First-principles data

Task: estimate the DFT-HSE06 result for a Ga vacancy near the Al<sub>2</sub>O<sub>3</sub>/In<sub>0.5</sub>Ga<sub>0.5</sub>As(110) interface (9.1 Å into the In<sub>0.5</sub>Ga<sub>0.5</sub>As from interface 2, lower (110) In<sub>0.5</sub>Ga<sub>0.5</sub>As surface against Al<sub>2</sub>O<sub>3</sub>, 4 As nearest neighbours) (remark: one site in one model; the defect moves or rebonds away from this site; this method missed its lab check; includes rebonding).
Answer: total mass-weighted displacement, +1/-3 25.5 amu^½ Å

Task: estimate the PBEsol on r2SCAN geometries result for La diffusion via vacancies in nickel monoaluminide in Pm-3m, cubic (substitutional on the Al site, paired with V_Al) (remark: not checked against measurements; the host rearranges differently round the pair and the lone vacancy).
Answer: impurity–vacancy binding energy (positive if attractive) 1.69 eV

Task: estimate the BEEF-vdW on rev-vdW-DF2 geometries result for an ordered monolayer of the amine C10H6F17N (R-NH2 → RNH2*, R = 1H,1H,2H,2H-perfluorodecyl) on bare CoSi2(111), ending in a Si-Co-Si trilayer (coverage 2.34 molecules nm⁻², 2 per surface cell) (remark: this kind of calculation missed its lab check; such changes were mostly too negative).
Answer: work-function modification Δϕ due to the coating -1.49 eV

Task: estimate the HSE06-D3(BJ)//r2SCAN+rVV10 result for the etch step (*Ge)(*GeH)Ge(OH)2 + H2O(g) + H2O(g) → (*Ge)Ge(OH)3 + *GeH2 + H2O(g) (H2O breaking the Ge-Ge chain bond, with a second H2O as the proton's relay; once the site has reacted with 1 H2O) on Ge(110) with a monolayer of H (one on each outermost Ge atom) (A<sub>cell</sub> = 1.36 nm²) (remark: r2SCAN+rVV10 missed its lab check on barriers; a higher saddle may lie on the way; the saddle covers only a later part of the step).
Answer: energy barrier from the adsorbed reactants to the transition state 2.01 eV and transition-state energy relative to the separated reactants 1.10 eV

Q: What does r2SCAN+rVV10 give for the etch step (*Si)2(*SiH)CH + F2(g) → (*Si)(*SiH)CHF + *SiF (F2 breaking the C-Si back bond; C in place of the reacting Si atom) on Si(100)-(2×1), with one H on each dimer atom (1.18 nm² cell)?
A: The zero-point vibrational energy (ZPVE) contribution to the reaction energy from isolated reactants to product is 0.09 eV.

Q: What does transition-state theory on rev-vdW-DF2//r2SCAN+rVV10 give for the reaction O-H* + VCl4 → O-VCl3* + HCl (first ligand exchange) on silanol-terminated SiO<sub>2</sub>(101) in the α-cristobalite structure, α<sub>OH</sub> = 4.9 OH/nm² (single silanols only) (in-plane supercell area 1.63 nm²) (remark: r2SCAN+rVV10 missed its lab check on barriers)?
A: The log10 of the rate constant in s⁻¹ from the adsorbed state at 300 °C is 8.1 and the log10 of the rate constant in s⁻¹ from the adsorbed state at 400 °C is 8.7.

Q: What does DFT-r2SCAN give for an O atom (bonded to 3 In; 2.81 Å from the defect) at an O vacancy holding one H (charge +1; as H on metal; the missing O was bonded to 3 In and 1 Zn; nearest metals In at 2.0 Å, Zn at 2.0 Å, In at 2.3 Å, In at 2.4 Å and Ga at 3.2 Å) in amorphous 2:1:1 indium-gallium-zinc oxide (remark: such values missed their lab check; a learned potential made the glass)?
A: The electric quadrupole coupling constant C_Q of the O-17 nucleus is 5.13 MHz and the EFG asymmetry parameter η is 0.66.

Task: estimate the RPBE on r2SCAN geometries result for Sb interstitial in a-TiSi (optimized from starting points in the largest free-volume pockets, avg. over sites) (remark: not checked against measurements; a learned potential made the glass).
Answer: formation energy in the Sb-rich limit (bulk Sb reference) 1.14 eV

Q: What does harmonic transition-state theory on r2SCAN+rVV10//rev-vdW-DF2 give for the loss of one O atom from adsorbed O<sub>3</sub> to the Rh(211) surface, leaving O<sub>2</sub>* and O*, at a CH<sub>2</sub>CHCH<sub>2</sub> precoverage of 2.8 per nm² (slab cell with a surface area of 1.07 nm²) (remark: the same calculation in rev-vdW-DF2 missed its lab check on clean surfaces' barriers; the layer rearranges into a higher form than its reference, and a lower one may exist; no saddle, as the path falls straight to the products; the slab's lower magnetic state isn't used)?
A: The log10 of the backward rate constant in site⁻¹ s⁻¹ at 300 °C and unit coverages is -9.2 and the decadic logarithm of the reactive sticking coefficient at 300 °C in the absence of blocking by the layer is 0.0.

Q: What does RPBE//r2SCAN+rVV10 give for the removal of one surface atom as HfF4(g) on HfN(100) surface carrying 29.4 adsorbed fluorine atoms per nm², with no adsorbates beforehand (0.81 nm² slab cell) (remark: not checked against measurements; a rebuilt layer, which a real surface needn't reach; an upper bound; the slab may be too thin)?
A: The energy of removal at the most favourable site found, using surface ligands where any are needed is -0.19 eV.

Task: estimate the r2SCAN+rVV10 result for an O dangling bond (backed by two Hf) near the interface of amorphous HfO2 on monolayer MoS2 (1.2 Å into the amorphous HfO2 from interface 1, total charge 0, reaction: O-H + H′2 → O-H′ + HH′) (remark: one path at one site in one model; not checked against measurements).
Answer: activation energy of the forward reaction 1.15 eV, reverse energy barrier 1.15 eV and reaction energy, ΔE 0.00 eV

Q: What does rev-vdW-DF2 give for Zr in place of one Ta atom 0.9 Å below the N-terminated ε-TaN(10-11) surface (remark: this method missed its lab check on pure metals)?
A: The E<sub>f</sub>(Zr_Ta) with respect to solid Zr and Ta is -1.06 eV and the E<sub>seg</sub> (vs. equivalent site 3.3 Å deep, negative when this site is preferred) is -0.46 eV.

Q: What does LAK on r2SCAN geometries give for an O atom (of a hydroxyl; neighbours Ga at 1.97 Å (which has 5 O), In at 2.22 Å (6 O), In at 2.47 Å (6 O); H at 0.975 Å; 0.97 Å from the defect) at interstitial H (charge +1; as a hydroxyl; nearest metals Ga at 2.4 Å, In at 2.6 Å, Ga at 2.7 Å, Ga at 2.7 Å and In at 3.2 Å) in amorphous In-Ga-Zn oxide (In:Ga:Zn = 3:2:1) (remark: such values missed their lab check; a learned potential made the glass; the sign means little, as η is near 1)?
A: The electric quadrupole coupling constant C_Q of the O-17 nucleus is -6.11 MHz and the EFG asymmetry parameter η is 0.78.

Q: What does r2SCAN+rVV10//rev-vdW-DF2 give for the reaction Sc(Me-amd)Cp2* → Sc(CH3NC(CH3)NCH2)Cp2* + H* on Al/Sc-terminated Al3Sc(111) precovered with 3.4 C2H5 per nm² (2.03 nm² cell, Me-amd: N,N'-dimethylacetamidinate) (remark: the same calculation in rev-vdW-DF2 missed its lab check on clean surfaces' barriers; it binds differently on the clean surface)?
A: The coverage-induced shift of the transition-state energy from its clean-surface value, both relative to the gas phase is 0.60 eV.

Task: estimate the PBEsol ΔSCF on r2SCAN+rVV10 geometries result for a Zn atom (bonded to 2 C, and to Hf of the surface) of intact adsorbed ZnEt2 on non-crystalline HfO<sub>2</sub> carrying 6.7 fluorine atoms per nm² of surface (surface coverage 0.84 nm⁻²) (remark: its lab check passed, but had no case like this; one small patch, and a learned potential made the glass; the surface is metastable, as it has a lower form; its calibration, in a metal, may not carry over; a bond of the surface opens).
Answer: E<sub>B</sub>(Zn 2p3/2) (adsorbate-free surface E<sub>vac</sub> = 0, calibrated to one experimental line) 1027.57 eV

Task: estimate the DFT-r2SCAN result for a Ga atom (with a share of the trapped electrons; neighbours O at 1.91, 2.01, 2.01, 2.09 and 2.13 Å; nearest metal Ga at 2.73 Å; 1.72 Å from the defect) at an O vacancy (charge 0; the missing O was bonded to 4 Ga; nearest metals Ga at 1.2 Å, Ga at 1.7 Å, Ga at 2.2 Å, Ga at 2.5 Å and Ga at 3.5 Å) in amorphous form of Ga<sub>2</sub>O<sub>3</sub> (remark: a learned potential made the glass).
Answer: Δn<sub>s</sub> in the atomic sphere relative to the same atom without the defect 0.05

Q: What does r2SCAN with a full core hole give for an O atom (neighbours Ga at 1.84 Å (which has 4 O), Ga at 1.87 Å (4 O), Zn at 1.95 Å (4 O)) in gallium zinc oxide (amorphous, 1 Ga per 1 Zn) (quenched, defect-free, sample ID 2, 1 eV broadening applied, energy calibrant: measured ZnO peak) (remark: such values missed their lab check; a learned potential made the glass)?
A: The photon energy at which the O K-edge absorption cross section first reaches 0.25 Mb is 532.99 eV, the center of mass of the O K-edge XAS spectrum between 528 and 548 eV is 538.62 eV and the X-ray energy at which the O K-edge absorption has its only peak is 534.6 eV.

Q: What does harmonic transition-state theory on RPBE//rev-vdW-DF2 give for SiH<sub>2</sub>Cl<sub>2</sub>* → SiHCl<sub>2</sub>* + H* on F-precovered, Si-terminated tetragonal WSi<sub>2</sub>(112) (14.5 F/nm²) (slab cell with a surface area of 1.24 nm²) (remark: the surface itself rearranges; the layer rearranges into a lower form than its reference; the layer has a lower arrangement that the search missed; counts from the reactant's rearranged layer; may include a further rebuilding of the surface; the reactant is unbound in this method, so this means little)?
A: The log10 of the forward rate constant in s⁻¹ at 200 °C is -8.7, the log10 of the forward rate constant in s⁻¹ at 300 °C is -5.1 and the log10 of the forward rate constant in s⁻¹ at 400 °C is -2.5.

Task: estimate the r2SCAN+rVV10 result for the reaction TiCl2* → TiCl* + Cl* (further dissociation; following TiCl4 → TiCl3* + Cl* and then TiCl3* → TiCl2* + Cl*; the grafted Ti is bonded to four W of the surface) on clean W(110) (in-plane supercell area 1.13 nm²).
Answer: TS bond length of the Ti–Cl bond that is cleaved 3.39 Å and lower bound on ν‡ (imaginary mode, absolute value) 82 cm⁻¹

Task: estimate the r2SCAN+rVV10 result for a Si atom (in a molecule with no bond to the surface; bonded to 3 O and C) of intact adsorbed SiPh(OMe)3 on hydroxylated α-Al2O3(0001), with 15.3 bridging OH per nm² (coverage 0.73 per nm²).
Answer: Si-O bond distance 1.64 Å, Si-C bond distance 1.84 Å and height above the topmost non-hydrogen atom of the adsorbate-free surface 3.4 Å

Q: What does TASK give for interstitial H near the HfO<sub>2</sub>/GaN(0001) interface (interface 1: amorphous HfO<sub>2</sub> on the (0001) Ga-terminated face of GaN, site 1.0 Å into the HfO<sub>2</sub>, bonded to 1 O at q = +1, to 2 Hf at q = -1) (remark: one site in one model; one charge is only metastable; the H stays a proton, with its electrons on the stack's own atoms; the same calculation in HSE06 missed its lab check)?
A: The +1/0 trap level above the GaN valence band edge is 3.57 eV.

Task: estimate the DFT-r2SCAN result for the (V_O + S) complex near the SiO<sub>2</sub>/4H-SiC interface, polar faces (in a-SiO<sub>2</sub> 0.7 Å from interface 2, the C-face 4H-SiC(000-1)/a-SiO<sub>2</sub> interface) (remark: one site in one model; not checked against measurements).
Answer: binding energy E<sub>b</sub> referenced to an isolated S atom, positive for a bound state, with the defect charge unchanged at 0 3.59 eV, binding energy E<sub>b</sub> referenced to an isolated S atom, positive for a bound state, with the defect charge unchanged at -1 3.29 eV, energy required to remove the bound S as a free atom when the Fermi level lies at the 4H-SiC valence band maximum (VBM) 3.59 eV, sulfur binding energy referenced to the isolated atom (Fermi energy at the center of the 4H-SiC bandgap, positive if favorable) 3.59 eV and energy gain on capture of a neutral S atom from vacuum (Fermi level at the 4H-SiC conduction-band minimum, positive if exothermic) 3.59 eV

Q: What does LAK on r2SCAN geometries give for an O atom (bonded to 3 In and 1 Zn at 2.05 to 2.57 Å) in indium zinc oxide (amorphous, 2 In per 1 Zn) (quenched sample no. 4, free of defects) (remark: such values missed their lab check; a learned potential made the glass)?
A: The electric quadrupole coupling constant C_Q of the O-17 nucleus is -2.99 MHz.

Task: estimate the LAK with a full core hole on r2SCAN geometries result for an O atom (neighbours Ga at 1.85 Å (which has 4 O), Ga at 1.86 Å (4 O), Zn at 2.01 Å (4 O)) in amorphous 2:3:1 indium-gallium-zinc oxide (quenched, defect-free, sample ID 5, 1 eV broadening applied, energy calibrant: measured ZnO peak) (remark: not checked against measurements; a learned potential made the glass).
Answer: σ<sub>peak</sub> (O K-edge absorption, 1st of 2 peaks) 1.00 Mb and cross section at the 2nd of 2 maxima in the O K-edge NEXAFS 0.98 Mb

Q: What does HSE06-D3(BJ)//r2SCAN+rVV10 give for the etch step *Zr + *OH + HI(g) → *Zr-I + H2O(g) (HI turning OH into H2O) on hydroxylated m-ZrO<sub>2</sub>(-111) (2.3 terminal OH, 2.3 bridging OH, 2.3 H<sub>2</sub>O per nm²) (A<sub>cell</sub> = 1.33 nm²) (remark: not checked against measurements)?
A: The reaction energy from separated reactants to separated products is -0.81 eV, the E(adsorbed products) − E(separated reactants) is -1.91 eV and the energy required to desorb the volatile reaction product is 1.10 eV.

Q: What does rev-vdW-DF2 give for the reaction TiCpCl3* → Ti(cyclo[CCHCHCHCH])Cl3* + H* on Al-terminated Al3Ti(110) precovered with 17.1 Al per nm² (slab cell with a surface area of 1.4 nm²) (remark: this method missed its lab check on clean surfaces' barriers; the surface itself rearranges; the barrier may be too low, as DFT didn't follow the whole path; DFT didn't follow the whole path)?
A: The transition-state energy relative to the gas-phase reactant is 0.05 eV and the coverage-induced shift of the transition-state energy from its clean-surface value, both relative to the gas phase is -0.03 eV.

Q: What does ωB97M-V//ωB97X-D3(BJ) give for the reaction of ScBr<sub>3</sub> with Si<sub>2</sub>Cl<sub>6</sub> to form Sc(SiCl<sub>3</sub>)Br<sub>2</sub> and SiBrCl<sub>3</sub> in the gas phase?
A: The Eckart κ(T) for the highest transition state at T = 100 °C is 1, the Eckart κ(T) for the highest transition state at T = 200 °C is 1, the Eckart κ(T) for the highest transition state at T = 300 °C is 1 and the Eckart κ(T) for the highest transition state at T = 400 °C is 1.

Q: What does RPBE//rev-vdW-DF2 give for SiH3SiHSiH3 adsorbed on Si-terminated PtSi(011) (axes b < a < c) precovered with 3.8 CH3 per nm² (slab cell with a surface area of 1.58 nm²) (remark: the same calculation in rev-vdW-DF2 missed its lab check on clean surfaces)?
A: The formation energy w.r.t. SiH<sub>4</sub>(g) + H<sub>2</sub>(g) is -0.07 eV and the change in adsorption energy relative to the clean surface (positive = weaker binding) is 0.28 eV.

Task: estimate the HSE06 on r2SCAN geometries result for cleavage along a (111) plane decorated with H interstitials in carbon in Fd-3m, cubic (2 H per primitive in-plane unit cell (planar density 36.48 × 10¹⁴ cm⁻²), electrically neutral cell, fracture plane between layers originally 1.54 Å apart) (remark: not checked against measurements; the guests by themselves already part the crystal).
Answer: change in relaxed ideal work of fracture per H atom (energy at the new surface minus that in the bulk, negative if embrittling) -1.82 eV, relaxed (W<sub>sep</sub> − W<sub>sep</sub>,pure)/W<sub>sep</sub>,pure -100.2 % and energy per unit cross-sectional area to cleave into two relaxed surfaces -0.016 J m⁻²

Task: estimate the r2SCAN with semicore states result for an O atom (bonded to 4 In at 2.09 to 2.35 Å) in amorphous 10:1:1 indium-gallium-zinc oxide (quenched sample no. 5, free of defects) (remark: such values missed their lab check; a learned potential made the glass).
Answer: electric quadrupole coupling constant C_Q of the O-17 nucleus 2.86 MHz

Q: What does collision theory for hard spheres 5 Å across give for the homogeneous gas reaction WBr5 + GeH2 → W(GeH2Br)Br4 (bond insertion) (remark: not checked against measurements; no saddle was found, and the real rate may be far lower; may be far slower at low pressure)?
A: The log10 of an upper bound on the high-pressure-limit rate coefficient in cm³ molecule⁻¹ s⁻¹ at 100 °C is -9.6, the log10 of an upper bound on the high-pressure-limit rate coefficient in cm³ molecule⁻¹ s⁻¹ at 200 °C is -9.5, the log10 of an upper bound on the high-pressure-limit rate coefficient in cm³ molecule⁻¹ s⁻¹ at 300 °C is -9.5 and the log10 of an upper bound on the high-pressure-limit rate coefficient in cm³ molecule⁻¹ s⁻¹ at 400 °C is -9.4.

Task: estimate the ωB97M-V//r2SCAN+rVV10 result for the etch reaction BaF2(s) + 2 HI(g) → BaI2(g) + 2 HF(g) of crystalline BaF<sub>2</sub> in Fm-3m (remark: only r2SCAN+rVV10 has a lab check's verdict).
Answer: energy change of the overall reaction per etched atom 3.36 eV